Simulation summary

r2SCAN+rVV10 run on Ni₂ZrSrAs₂ [No. 194] finished: crystallographic density Dx = 6.74 g/cm³, signed distance to the hull of all other phases (positive above) = -3 meV per atom, crystal binding energy relative to isolated atoms = 4.94 eV per atom, DOS at EF = 0.34 per eV per atom
r2SCAN run on MgSr₂H₆ [No. 164] finished: crystallographic density Dx = 3.15 g/cm³, signed distance to the hull of all other phases (positive above) = 4 meV per atom, crystal binding energy relative to isolated atoms = 2.69 eV per atom
r2SCAN run on IrGaSr₂O₆ [No. 12] finished: crystallographic density Dx = 7.43 g/cm³, signed distance to the hull of all other phases (positive above) = 17 meV per atom, crystal binding energy relative to isolated atoms = 5.20 eV per atom, DOS at EF = 0.28 per eV per atom
r2SCAN run on SnGa₃Co₄ [No. 166] finished: crystallographic density Dx = 9.29 g/cm³, signed distance to the hull of all other phases (positive above) = 96 meV per atom, crystal binding energy relative to isolated atoms = 3.88 eV per atom, DOS at EF = 0.28 per eV per atom
LAK run on SrP [P-62m] finished: crystallographic density Dx = 3.40 g/cm³, signed distance to the hull of all other phases (positive above) = -48 meV per atom
r2SCAN run on sodium orthoplumbate (Na₄PbO₄) [No. 2] finished: crystallographic density Dx = 4.34 g/cm³, signed distance to the hull of all other phases (positive above) = 22 meV per atom, crystal binding energy relative to isolated atoms = 3.49 eV per atom
r2SCAN+rVV10 run on Bi₅PbLa₈ [No. 82] finished: crystallographic density Dx = 8.17 g/cm³, signed distance to the hull of all other phases (positive above) = 15 meV per atom, crystal binding energy relative to isolated atoms = 4.61 eV per atom, DOS at EF = 0.64 per eV per atom
r2SCAN run on Hf₃S₄ [No. 65] finished: crystallographic density Dx = 8.33 g/cm³, signed distance to the hull of all other phases (positive above) = 99 meV per atom, crystal binding energy relative to isolated atoms = 6.06 eV per atom, DOS at EF = 0.40 per eV per atom
r2SCAN run on La2Mo4O15 [P-1], no spin finished: crystallographic density Dx = 4.50 g/cm³, crystal binding energy relative to isolated atoms = 6.08 eV per atom
r2SCAN+rVV10 run on ZrGdF₇ [No. 4] finished: crystallographic density Dx = 4.53 g/cm³, signed distance to the hull of all other phases (positive above) = 52 meV per atom, crystal binding energy relative to isolated atoms = 6.04 eV per atom
r2SCAN run on BaSr3Y2Os2O12 [Pn-3] finished: crystallographic density Dx = 6.80 g/cm³, signed distance to the hull of all other phases (positive above) = 9 meV per atom, crystal binding energy relative to isolated atoms = 6.05 eV per atom
r2SCAN+U run on GeV3O9 [P-1] finished: crystallographic density Dx = 3.53 g/cm³, signed distance to the hull of all other phases (positive above) = 39 meV per atom